Computed values

1. hydroxylated MgO(111), with 13.1 bridging OH per nm², recoil ejection of OH from the surface, kick along the outward normal to the group OH as a whole, which has 3 O-Mg bonds to the surface and whose O lies 0.96 Å below the highest atom, 0.91 nm² cell at 0 K, one trajectory after a recoil of 6.9 eV: r²SCAN molecular dynamics (remark: the fragment may still share charge with the slab where its flight was stopped) net spin moment inside the atomic spheres of the OH at 6.21 fs 0.00 μB, net spin moment inside the atomic spheres of the OH at 13.02 fs 0.00 μB, net spin moment inside the atomic spheres of the OH at 19.26 fs 0.00 μB, net spin moment inside the atomic spheres of the OH at 27.44 fs 0.00 μB, net spin moment inside the atomic spheres of the OH at 36.31 fs 0.00 μB, net spin moment inside the atomic spheres of the OH at 45.31 fs 0.00 μB